Simulation summary

tetragonal Al7 La2 Pd1 [I41md] by r2SCAN -> CIELAB lightness L* 81, CIELAB red-green coordinate a* 1, CIELAB b* (+ yellow, − blue) 0.00, C* 2
monoclinic Ni2 Rh2 Ti3 [C2/m] by r2SCAN -> CIELAB lightness L* 81, CIELAB red-green coordinate a* 2, CIELAB b* (+ yellow, − blue) 0.00, C* 2
tetragonal B2 Cr2 V1 [P4/mbm] by r2SCAN -> CIELAB lightness L* 79, CIELAB red-green coordinate a* 2, CIELAB b* (+ yellow, − blue) 1, C* 2
CsCl-type LaCd by r2SCAN -> ħω_p 4.24 eV, RMS Fermi velocity 4.61 ×10⁵ m/s, λ × ρ0 14.0 ×10⁻¹⁶ Ω m², charge-current spin polarization Pj -19 %
C28H18Br4CoF2N2O2 [C2] by r2SCAN+rVV10 -> E_hull 310 meV/atom, E_coh 5.13 eV per atom, calculated density 2.15 g/cc
MnAu8Ga2 [P-1] by r2SCAN -> closest Au–Ga contact distance 2.57 Å, closest Mn–Au contact distance 2.79 Å
triclinic C22H10Cl4N2 [P-1] by r2SCAN+rVV10 -> mean C Bader volume 9.8 Å3, mean H Bader volume 6.9 Å3, mean N Bader volume 24.9 Å3, mean Cl Bader volume 29.0 Å3
tetragonal K2 Ta1 Te4 Tl1 [I-4] by r2SCAN+rVV10 shifted to the HSE06 gap -> calculated blueshift of the absorption onset from the bandgap 0.25 eV, photon energy at which the direct absorption coefficient reaches 10 μm⁻¹ 2.15 eV, α_dir(589 nm) 7.1 per μm, ideal PCE at 0.5 μm absorber thickness (direct transitions only) 20.9 %
tetragonal Pd1 Rh2 Zn4 [I4/mmm] by r2SCAN -> hyperbolic bandwidth 0.00 eV, mean imaginary part of the interband dielectric function from 800 to 2500 nm 29
tetragonal Al1 Co2 Fe2 Ga1 Ti2 [P-4m2] by r2SCAN -> mean Bader charge on titanium atoms 1.36 e, mean Bader charge on iron atoms -1.01 e, mean Bader charge on cobalt atoms -1.27 e, mean Bader charge on gallium atoms -0.02 e, mean Bader charge on aluminum atoms 1.85 e
2H-VS2 [P63/mmc] by r2SCAN+SOC -> V orbital magnetic moment (spin quantization axis along c) -0.008 μB, m_orb(V) for M ∥ a -0.004 μB
NaLiPb2Br6 [R3] by r2SCAN+SOC -> magnitude of the valence-band spin splitting 36 meV, VB spin-splitting coefficient α 0.34 eV Å, spin-orbit-induced spin splitting in the conduction band 250 meV, conduction band spin splitting parameter αc 1.1 eV Å